First-principles data

Calculations on monoclinic Ca1 O2 (space group C2/c) with PET-MAD-S 1.6 (machine-learned potential) yield a volume of 12.3 Å³ per atom.